SCAN run on wurtzite InSb, +3% biaxial strain in the (11-20) plane finished: calculated band gap Eg = 0.00 eV [experimental value: unstrained InSb (zincblende, F-43m): band gap 0.17 eV (300 K)]
DFT-PBEsol run on CoGe2 (Cmce), +0.5% biaxial strain in the (001) plane finished: calculated band gap Eg = 0.00 eV [experimental value: unstrained CoGe2 (phase not stated): band gap 0 eV (metallic, no gap)]
TPSS run on Cd4HfSnO8 (P2/m) finished: calculated band gap Eg = 1.05 eV
DFT-r2SCAN run on PtPdGeSi (Pm), -3% uniaxial strain along [100] finished: calculated band gap Eg = 0.00 eV